First-principles data

r²SCAN+rVV10 run on chlorinated monoclinic HfO2(-111), with 9.2 Cl per nm², ligand transfer Cl* + Hhfac → hfac* + HCl, which hands hfac to a top Hf atom (originally bonded to 4 O and 3 Cl), 1.31 nm² cell (remark: a far lower form of the product probably exists; includes the strain of a crowded layer) finished: length of the new O-Hf bond in the product = 2.16 Å